Q: What does PBE+U give for tetragonal GdLaCu₄Sn₄ (space group P4mm, #99)?
A: The largest atomic spin magnetic moment is 6.930 Bohr magnetons.

Q: What does LDA give for trigonal GaAlNP (space group P3m1, #156) (+2% uniaxial strain along [0001]) (remark: without LO-TO splitting)?
A: The highest optical phonon frequency at Γ is 536 cm⁻¹.